First-principles data

* MnBa₂TeO₆ (#225): HSE06 calculated band gap 2.1 eV
* CrIn₃O₆ (#206): HSE06 calculated band gap 3.2 eV
* V₄Ag₂SrO₁₂ (#125): HSE06 calculated band gap 3.8 eV
* SrGe₂ (#62): HSE06 calculated band gap 0.8 eV
* Mn₂Bi₂O₇ (#12): r2SCAN+U calculated band gap 0.0 eV
* Nb₂HgO₆ (#12): r2SCAN calculated band gap 2.6 eV
* pyrite-type SiN₂: HSE06 calculated band gap 6.7 eV
* Ca₃Te₂O₆Br₂ (#12): HSE06 calculated band gap 4.6 eV
* Bi₂SeO₁₀Te₂ (#15): an optimally tuned hybrid with spin-orbit coupling calculated band gap 5.0 eV
* Ta₂BC (#59): r2SCAN calculated band gap 0.0 eV
* BaMg₂P₂O₈ (#148): r2SCAN calculated band gap 6.4 eV
* Cu(CO₃)(OH) (#176): HSE06 calculated band gap 1.6 eV